Simulation summary

HSE06 run on rock-salt MgO, vanadium-on-Mg substitution, q = +1, S = 1, ~D_4h symmetry finished: net unpaired spin on all magnesium atoms combined = 0.01 electrons, net unpaired spin on all oxygen atoms combined = 0.14 electrons, net unpaired spin on all vanadium atoms combined = 1.85 electrons